First-principles data

MnCoAs (Pnma), (210) surface / DFT-r2SCAN / work function: 4.42 eV